Compound, System, Method, Remark, Result
wurtzite GaN with Ca on 16.7% of the cation sites and Ti on 16.7% of the cation sites, "stress-free, one quasi-random Ga32Ca8Ti8N48 cell, uniform polarization reversal through the layered hexagonal structure", r2SCAN meta-GGA, the same calculation in r2SCAN+rVV10 missed its lab check; real films switch at far lower fields, intrinsic coercive field from the path's steepest slope (forward) 28.1 MV/cm; intrinsic coercive field from the path's steepest slope (backward) 28.0 MV/cm
upward diffusion of subsurface hydrogen at the Ni/Si-terminated (010) facet of NiSi, "axes b < a < c, 1.7 H atoms/nm², from its most stable site 2.15 to 4.3 Å deep to that up to 2.15 Å deep, no tunneling", BEEF-vdW + harmonic transition-state theory on rescaled rev-vdW-DF2 geometries and vibrations, not checked against measurements, log10 of the rate constant in s⁻¹ (200 °C) 10.9; log10 of the rate constant in s⁻¹ (300 °C) 11.3; log10 of the rate constant in s⁻¹ (400 °C) 11.6
In2O3 (amorphous), "In atom (with a share of the trapped electrons; neighbours O at 2.12, 2.19, 2.21 and 2.30 Å; nearest metal In at 2.99 Å; 3.92 Å from the defect) at interstitial H (charge -1; as a hydroxyl; nearest metals In at 2.6 Å, In at 2.7 Å, In at 2.7 Å, In at 3.2 Å and In at 3.2 Å)", r2SCAN meta-GGA, "not checked against measurements; a learned potential made the glass; it may ionize in a larger cell; metals trap two of the electrons, and in HSE06 such forms are almost never as stable as charge +1; includes a lasting rearrangement of the glass; without the cell's charged background, about 0.2 eV higher per unit of positive charge; with the core hole its sign may differ", initial-state In 1s binding-energy shift (relative to its element's mean in the defect-free film) 0.34 eV; initial-state In 1s binding-energy shift (relative to the same atom without the defect) 0.32 eV
a-In–Ga–Zn–O with cation ratio In:Ga:Zn = 1:1:2, "O atom (bonded to 2 In and 1 Ga at 1.85 to 2.22 Å), pristine, quenched model 6", LAK on r2SCAN geometries, such values missed their lab check; a learned potential made the glass, quadrupole coupling C_Q of ¹⁷O 5.51 MHz
(112)[1-10] symmetric tilt grain boundary in θ-CuAl2, -, r2SCAN meta-GGA, a lower structure may exist, "radius of the largest interstitial hole, to the nearest nucleus 2.33 Å"
beta-Si3N4, "antimony dopant on a nitrogen site (Sb_N), charge -3, spin 1/2, on the N site with 3 Si at a mean 1.74 Å, about C1 symmetry, nucleus: Si with 3 N at 1.82 to 1.84 Å and 1 Si at 2.40 Å, 3.04 Å from the atom with the most spin", HSE06 hybrid DFT, this charge is never the stable one; the isotropic part lacks core polarization, isotropic ²⁹Si hyperfine coupling a -34.8 MHz; axial ²⁹Si hyperfine coupling b (A∥ = a + 2b) -10.2 MHz
parallel bilayer of HfS2 on ZrS2 in AbC CaB stacking, "stacking order: bottom → top, anions: uppercase, in-plane lattices: strained to match", r2SCAN+rVV10, not checked against measurements, energy relative to AbC AbC stacking 73.41 meV per unit cell; interlayer spacing between the facing atomic planes 3.578 Å; electrostatic potential step (vacuum above minus below) 28.1 mV
otherwise H-terminated Si(110), "band of the bend of SiH bonded to Ge and two Si (2 modes per cell) at the reacting site before the step SiH2Cl* → SiH* + HCl(g) (at two bonded surface atoms (Ge-SiH2Cl and Ge-H)), cell covering 1.3 square nanometres", r2SCAN+rVV10, "not checked against measurements; this method's intensities are noisy on Si and Ge, and weak ones by twofold or more", "infrared intensity (per cell, field normal to the surface) 1.5 km/mol"